Simulation summary

With r2SCAN, we obtain for K$_{4}$AuBr$_{2}$Cl (P2/m, monoclinic) (lattice fixed to that of Rb$_{4}$AuBr$_{2}$Cl) an ε$_{s}$ of 7.6.

Calculations on Rb$_{2}$NaLiS$_{2}$ (P$\bar{4}$m2, tetragonal) with PBEsol yield an ε$_{s}$ of 10.2.